When AgZn2AlSe4 (I-42m) is calculated with DFT (r2SCAN), the average partial charge on silver by Bader partitioning is 0.32 e, the average partial charge on zinc by Bader partitioning is 0.85 e, the average partial charge on aluminum by Bader partitioning is 2.23 e and the average partial charge on selenium by Bader partitioning is -1.06 e.

We ran DFT (r2SCAN) on Pd5Si (No. 63) and found that its average partial charge on palladium by Bader partitioning is -0.20 e and its average partial charge on silicon by Bader partitioning is 0.98 e.

When Cs3SnGe2Br9 (No. 164) is calculated with r2SCAN+rVV10, the average partial charge on cesium by Bader partitioning is 0.87 e, the average partial charge on tin by Bader partitioning is 1.19 e, the average partial charge on germanium by Bader partitioning is 0.99 e and the average partial charge on bromine by Bader partitioning is -0.64 e.

When Ho3CuSiSe7 (No. 173) is calculated with DFT (r2SCAN), the average partial charge on holmium by Bader partitioning is 1.91 e, the average partial charge on copper by Bader partitioning is 0.27 e, the average partial charge on silicon by Bader partitioning is 2.23 e and the average partial charge on selenium by Bader partitioning is -1.18 e.

When Sr12Al14O33 (No. 82) is calculated with DFT (r2SCAN), the average partial charge on strontium by Bader partitioning is 1.62 e, the average partial charge on aluminum by Bader partitioning is 2.56 e and the average partial charge on oxygen by Bader partitioning is -1.67 e.

When Zr3Pd2Zn (No. 123) is calculated with DFT (r2SCAN), the average partial charge on zirconium by Bader partitioning is 1.35 e, the average partial charge on palladium by Bader partitioning is -1.52 e and the average partial charge on zinc by Bader partitioning is -1.02 e.

We ran DFT (r2SCAN) on ZrNiAl3 (No. 62) and found that its average partial charge on zirconium by Bader partitioning is 1.20 e, its average partial charge on nickel by Bader partitioning is -3.95 e and its average partial charge on aluminum by Bader partitioning is 0.92 e.

When KTeOF3 (No. 4) is calculated with DFT (r2SCAN), the average partial charge on potassium by Bader partitioning is 0.90 e, the average partial charge on tellurium by Bader partitioning is 2.54 e, the average partial charge on oxygen by Bader partitioning is -1.20 e and the average partial charge on fluorine by Bader partitioning is -0.75 e.

We ran DFT (r2SCAN) on PtSnS (No. 198) and found that its average partial charge on platinum by Bader partitioning is -0.47 e, its average partial charge on tin by Bader partitioning is 1.12 e and its average partial charge on sulfur by Bader partitioning is -0.65 e.

When Cs2RaI4 (No. 12) is calculated with r2SCAN+rVV10, the average partial charge on cesium by Bader partitioning is 0.82 e, the average partial charge on radium by Bader partitioning is 1.53 e and the average partial charge on iodine by Bader partitioning is -0.80 e.

We ran DFT (r2SCAN) on TiVP (No. 62) and found that its average partial charge on titanium by Bader partitioning is 1.28 e, its average partial charge on vanadium by Bader partitioning is 0.62 e and its average partial charge on phosphorus by Bader partitioning is -1.90 e.

We ran DFT (r2SCAN) on GeSi15 (P-1) and found that its average partial charge on germanium by Bader partitioning is -0.30 e and its average partial charge on silicon by Bader partitioning is 0.02 e.

We ran DFT (r2SCAN) on Zr4Pd2In5 (No. 10) and found that its average partial charge on zirconium by Bader partitioning is 1.31 e, its average partial charge on palladium by Bader partitioning is -1.30 e and its average partial charge on indium by Bader partitioning is -0.52 e.

We ran DFT (r2SCAN) on BaMgRhZn2 (No. 123) and found that its average partial charge on barium by Bader partitioning is 1.19 e, its average partial charge on magnesium by Bader partitioning is 1.22 e, its average partial charge on rhodium by Bader partitioning is -2.09 e and its average partial charge on zinc by Bader partitioning is -0.16 e.

We ran r2SCAN+rVV10 on (SeBr3)(IBr2) (No. 2) and found that its average partial charge on selenium by Bader partitioning is 0.63 e, its average partial charge on iodine by Bader partitioning is 0.24 e and its average partial charge on bromine by Bader partitioning is -0.17 e.

We ran r2SCAN+rVV10 on Fr2RbAsI6 (No. 225) and found that its average partial charge on francium by Bader partitioning is 0.87 e, its average partial charge on rubidium by Bader partitioning is 0.79 e, its average partial charge on arsenic by Bader partitioning is 0.72 e and its average partial charge on iodine by Bader partitioning is -0.54 e.

We ran DFT (r2SCAN) on Rb2NaCoH6 (No. 225) and found that its average partial charge on rubidium by Bader partitioning is 0.77 e, its average partial charge on sodium by Bader partitioning is 0.86 e, its average partial charge on cobalt by Bader partitioning is 0.54 e and its average partial charge on hydrogen by Bader partitioning is -0.49 e.

When TlAg5Te4 (No. 71) is calculated with r2SCAN+rVV10, the average partial charge on thallium by Bader partitioning is 0.46 e, the average partial charge on silver by Bader partitioning is 0.18 e and the average partial charge on tellurium by Bader partitioning is -0.34 e.

We ran DFT (r2SCAN) on PuIr2Si2 (No. 129) and found that its average partial charge on plutonium by Bader partitioning is 1.57 e, its average partial charge on iridium by Bader partitioning is -1.85 e and its average partial charge on silicon by Bader partitioning is 1.06 e.

When Fe6Pd5Au (No. 71) is calculated with DFT (r2SCAN), the average partial charge on iron by Bader partitioning is 0.59 e, the average partial charge on palladium by Bader partitioning is -0.55 e and the average partial charge on gold by Bader partitioning is -0.78 e.

When RhPt3Al4 (R3) is calculated with DFT (r2SCAN), the average partial charge on rhodium by Bader partitioning is -1.86 e, the average partial charge on platinum by Bader partitioning is -2.21 e and the average partial charge on aluminum by Bader partitioning is 2.12 e.

When Ni2TeSe (No. 8) is calculated with DFT (r2SCAN), the average partial charge on nickel by Bader partitioning is 0.20 e, the average partial charge on tellurium by Bader partitioning is 0.05 e and the average partial charge on selenium by Bader partitioning is -0.45 e.

When Th6IrCl15 (No. 229) is calculated with r2SCAN+rVV10, the average partial charge on thorium by Bader partitioning is 2.27 e, the average partial charge on iridium by Bader partitioning is -2.96 e and the average partial charge on chlorine by Bader partitioning is -0.71 e.

We ran DFT (r2SCAN) on Na2Ge3P3 (C2/m) and found that its average partial charge on sodium by Bader partitioning is 0.85 e, its average partial charge on germanium by Bader partitioning is 0.37 e and its average partial charge on phosphorus by Bader partitioning is -0.93 e.